Formula  Space group  Theory  Result
RbCaZrF₇ (rubidium calcium zirconium fluoride)  Cmcm  r²SCAN  electron mass (along c) 8.2 m_e; electron mass (along b) 22 m_e; electron mass (along a) 41 m_e
potassium dichloroargentate  Cmcm  r²SCAN+rVV10  electron mass (along a) 0.41 m_e; electron mass (along c) 0.44 m_e; electron mass (along b) 0.47 m_e
ErFe3(BO3)4  R32  r²SCAN+U  electron mass (in the ab plane) 29 m_e; electron mass (along c) 24 m_e
molybdenum sulfide selenide  P3̄m1  r²SCAN+rVV10  electron mass (in the ab plane) 0.68 m_e; electron mass (along c) 0.66 m_e
Sr₃CrSn₂O₉ (strontium chromium tin oxide)  C2/m  r²SCAN+U  electron mass (along b) 1.1 m_e; electron mass (at 2° from the normal to the ab plane) 40 m_e
Rb₄H₂ClF  P2/m  r²SCAN+rVV10  electron mass (at 17° from the normal to the bc plane) 0.50 m_e; electron mass (along b) 0.54 m_e; electron mass (at 17° from c) 0.55 m_e
Sr₂LuNbO₆ double perovskite  -  r²SCAN  electron mass (along b) 0.98 m_e; electron mass (at 9° from a) 1.1 m_e; electron mass (at 9° from the normal to the ab plane) 1.1 m_e
ordered LiGe₀.₅Si₀.₅S₂  Pmn2₁  r²SCAN  electron mass (along b) 0.30 m_e; electron mass (along a) 0.57 m_e; electron mass (along c) 1.1 m_e